First-principles data

formula & symmetry & method & result \\
\hline
Sr$_2$SnSe$_4$ & Ama2, orthorhombic & HSE06 & highest vibration at Γ, without the longitudinal shift, in HSE06 250 cm⁻¹; scattering efficiency of the strongest Raman line above 50 cm⁻¹ in HSE06 2500.1 10⁻⁹ per cm and steradian; scattering efficiency of all the Raman lines above 50 cm⁻¹, longitudinal ones aside, in HSE06 5080.2 10⁻⁹ per cm and steradian; share of the strongest Raman line in the spectrum's area, in HSE06 49 %; frequency of the strongest Raman line in HSE06 195 cm⁻¹ \\
Cu$_3$Mo$_2$O$_8$(OH)$_2$ & P$\bar{1}$, triclinic & HSE06 & highest vibration at Γ, without the longitudinal shift, in HSE06 3723 cm⁻¹; strength of the strongest infrared line in HSE06 3111 km/mol per formula unit; strength per volume of all the infrared lines in HSE06 50.41 km/mol per Å³; share of the strongest infrared line in the strength of all, in HSE06 28 %; frequency of the strongest infrared line in HSE06 809 cm⁻¹ \\
Mg(OH)Cl & P6$_3$mc, hexagonal & HSE06+D3 & highest vibration at Γ, without the longitudinal shift, in HSE06 3788 cm⁻¹; share of the strongest infrared line in the strength of all, in HSE06 29 %; strength of the strongest infrared line in HSE06 515 km/mol per formula unit; strength per volume of all the infrared lines in HSE06 35.61 km/mol per Å³ \\
YInSe$_3$ & Cmc2$_1$, orthorhombic & HSE06+D3 & highest vibration at Γ, without the longitudinal shift, in HSE06 235 cm⁻¹; share of the strongest infrared line in the strength of all, in HSE06 26 %; strength of the strongest infrared line in HSE06 337 km/mol per formula unit; strength per volume of all the infrared lines in HSE06 9.88 km/mol per Å³; frequency of the strongest infrared line in HSE06 170 cm⁻¹ \\
Na6CaBr8 & Fm-3m & HSE06 & highest vibration at Γ, without the longitudinal shift, in HSE06 221 cm⁻¹; strength of the strongest infrared line in HSE06 1139 km/mol per formula unit; strength per volume of all the infrared lines in HSE06 3.85 km/mol per Å³; share of the strongest infrared line in the strength of all, in HSE06 68 %; frequency of the strongest infrared line in HSE06 123 cm⁻¹ \\
CaFe2O4-type CaCo$_2$O$_4$ & - & HSE06 & highest vibration at Γ, without the longitudinal shift, in HSE06 708 cm⁻¹; scattering efficiency of the strongest Raman line above 50 cm⁻¹ in HSE06 209.6 10⁻⁹ per cm and steradian; scattering efficiency of all the Raman lines above 50 cm⁻¹, longitudinal ones aside, in HSE06 721.8 10⁻⁹ per cm and steradian; share of the strongest Raman line in the spectrum's area, in HSE06 29 %; frequency of the strongest Raman line in HSE06 660 cm⁻¹ \\
CuCr2O4 & I41/amd & HSE06 & highest vibration at Γ, without the longitudinal shift, in HSE06 683 cm⁻¹; strength of the strongest infrared line in HSE06 1726 km/mol per formula unit; strength per volume of all the infrared lines in HSE06 70.22 km/mol per Å³; share of the strongest infrared line in the strength of all, in HSE06 35 %; frequency of the strongest infrared line in HSE06 488 cm⁻¹ \\
Cu$_2$GaAlS$_4$ & I$\bar{4}$, tetragonal & HSE06 & highest vibration at Γ, without the longitudinal shift, in HSE06 438 cm⁻¹; scattering efficiency of the strongest Raman line between 150 and 450 cm⁻¹ in HSE06 1134.2 10⁻⁹ per cm and steradian; scattering efficiency of all the Raman lines between 150 and 450 cm⁻¹, longitudinal ones aside, in HSE06 1954.9 10⁻⁹ per cm and steradian; share of the strongest Raman line between 150 and 450 cm⁻¹ in the spectrum's area, in HSE06 57 %; strongest Raman line between 150 and 450 cm⁻¹ in HSE06 311 cm⁻¹ \\